Calculated properties

compound; symmetry; case; method; remark; result
Au2 Cu2 In1 Sb1; I4mm, #107; -; DFT (PBEsol); -; "average DOS within approximately ±0.2 eV of the Fermi level 0.304 states/eV per atom; isotropically averaged Drude plasma energy 6.524 eV; intraband plasma frequency ωp (E ∥ ab) 7.503 eV; ħω_p,c 3.886 eV; ρ × λ (directional average) 11.92 10⁻¹⁶ Ω m²; product of resistivity and electron mean free path in the ab plane 9.284 10⁻¹⁶ Ω m²"
Au1 Lu1 S1 Se1; I41md, #109; -; DFT (PBE); -; average DOS within approximately ±0.2 eV of the Fermi level 0.214 states/eV per atom
AlCu; R-3m; -; r2SCAN meta-GGA; -; "average DOS within approximately ±0.2 eV of the Fermi level 0.294 states/eV per atom; average Fermi velocity 9.709 10⁵ m/s"
O6 Rb1 W2; Fm-3m, #225; -; DFT (PBEsol); -; average DOS within approximately ±0.2 eV of the Fermi level 0.145 states/eV per atom
Cr1 Nb1 Se4; Cmmm, #65; -; DFT (PBE); -; "average DOS within approximately ±0.2 eV of the Fermi level 0.523 states/eV per atom; spin polarisation of the electronic states near the Fermi level 34.91 %; maximum spin magnetic moment on a single atom 2.552 Bohr magnetons"
Fe3 Ge2 Mo3; Pmmm, #47; -1.5% uniaxial strain along [100]; DFT (PBE); -; "average DOS within approximately ±0.2 eV of the Fermi level 0.845 states/eV per atom; spin polarisation of the electronic states near the Fermi level -31.54 %; maximum spin magnetic moment on a single atom 2.324 Bohr magnetons; elastic strain energy 0.628 meV/atom; longitudinal stress in uniaxial tension (+) or compression (−) -1.082 GPa"
VPtSe4; C2/m; -; vdW-DF2; -; "average DOS within approximately ±0.2 eV of the Fermi level 0.430 states/eV per atom; spin polarisation of the electronic states near the Fermi level 61.94 %; maximum spin magnetic moment on a single atom 1.409 Bohr magnetons"
Cl1 O1 Ti1; Pmmn, #59; +1.5% biaxial strain in the (001) plane; r2SCAN meta-GGA; -; average DOS within approximately ±0.2 eV of the Fermi level 0.540 states/eV per atom
Hf1 N1 Ti1; Cmmm, #65; -; TPSS; -; average DOS within approximately ±0.2 eV of the Fermi level 0.455 states/eV per atom
Mo2 W1; P-3m1, #164; +1.2% biaxial strain in the (0001) plane; r²SCAN+rVV10; -; "average DOS within approximately ±0.2 eV of the Fermi level 0.508 states/eV per atom; average Fermi velocity 7.841 10⁵ m/s; elastic strain energy 6.773 meV/atom; mean biaxial stress (tension positive) 5.796 GPa"
ordered Si1.5Ge0.5C; Imm2, #44; -; DFT-LDA; -; average DOS within approximately ±0.2 eV of the Fermi level 0.131 states/eV per atom
CuGaSn2O6; R3; -; DFT (PBE); doubtful; average DOS within approximately ±0.2 eV of the Fermi level 0.185 states/eV per atom
Hf1 Nb1 P2; P-6m2, #187; -0.75% uniaxial strain along [1-100]; DFT (PBE); -; average DOS within approximately ±0.2 eV of the Fermi level 0.427 states/eV per atom
Au1 Ni2 Sn1; F-43m, #216; -; WC; -; "average DOS within approximately ±0.2 eV of the Fermi level 0.611 states/eV per atom; average Fermi velocity 5.844 10⁵ m/s"
Be2 C2 Ta1 V1; P-6m2, #187; +1.5% biaxial strain in the (10-10) plane, other dimensions held; DFT (PBEsol); -; "average DOS within approximately ±0.2 eV of the Fermi level 0.497 states/eV per atom; elastic strain energy 6.370 meV/atom; mean biaxial stress (tension positive) 8.549 GPa"
Br1 Cu2 N2 Nb1; P-6m2, #187; +4.5% biaxial strain in the (10-10) plane, other dimensions held; DFT-LDA; -; "average DOS within approximately ±0.2 eV of the Fermi level 0.705 states/eV per atom; elastic strain energy 50.12 meV/atom; mean biaxial stress (tension positive) 12.41 GPa"